Simulation summary

TaTiNb16 (C2/m) by PBEsol → atomic volume 17.4 Å3/atom
La3Cu3Sb4 (I-43d), -1.5% biaxial strain parallel to (110) by r2SCAN → atomic volume 23.7 Å3/atom
YPd2Bi (P4/mmm), ordered P4/mmm structure with 67% unlike-atom pairs by r2SCAN → atomic volume 20.7 Å3/atom
Mn3Pt4Ni4 (Immm) by SevenNet-l3i5 (machine-learned potential) (remark: not the ground state; doubtful: it relaxed to a cell whose proportions differ from the given one's by over 8%) → atomic volume 13.4 Å3/atom
Hf4Fe3Co (P4/mmm) by HSE12s (remark: doubtful) → atomic volume 17.7 Å3/atom
Sr5Ag (P4/mmm) by r²SCAN+D3(BJ)-ATM → atomic volume 45.6 Å3/atom
In3GaAl6As6Sb4 (C2), uniaxially strained by +1% along [100] by HSE06 → atomic volume 27.1 Å3/atom
Ga2BPAs2 (Imm2) by r2SCAN → atomic volume 18.6 Å3/atom